Computed values

* P at the Σ9 (221)[1-10] symmetric tilt boundary in body-centred cubic Mo, solute coverage 1.12 atoms/nm²: RPBE (remark: the same calculation in r2SCAN missed its lab check) strongest-binding-site segregation energy, relative to the most stable site in bulk Mo (negative if bound) -2.05 eV